Calculated properties

compound & symmetry & functional & result \\
\hline
post-perovskite MgGeO₃ & #63 & PBEsol & highest Γ-point phonon frequency of the simulation cell 726.8 cm^-1 \\
HfZrTiSe6 & P312 & vdW-DF-C09 & highest Γ-point phonon frequency of the simulation cell 258.2 cm^-1; ΔE_mix vs. P-31m HfTi₂Se₆ and P-31m HfZr₂Se₆ 6.794 meV atom⁻¹ \\